* Pd(BF4)F [P4/n]: r²SCAN+rVV10 net magnetic moment μ 0.00 Bohr magnetons per atom
* Pb7CdSn24Te32 (lead cadmium tin telluride) [R3m]: HSEsol net magnetic moment μ 0.00 Bohr magnetons per atom
* BFeSi [Pnnm]: DFT (r2SCAN) net magnetic moment μ 0.00 Bohr magnetons per atom
* As4SiTe8 [F-43m]: r²SCAN+rVV10 net magnetic moment μ 0.00 Bohr magnetons per atom
* Lu7GaTa8O32 [C2]: r²SCANh net magnetic moment μ 0.00 Bohr magnetons per atom
* Cu2InGaSeS3 [P1]: DFT (r2SCAN) net magnetic moment μ 0.00 Bohr magnetons per atom
* PtSbSi [Pbca]: r²SCAN+rVV10 net magnetic moment μ 0.00 Bohr magnetons per atom
* Co2AlGe [Fm-3m]: DFT (r2SCAN) net magnetic moment μ 0.34 Bohr magnetons per atom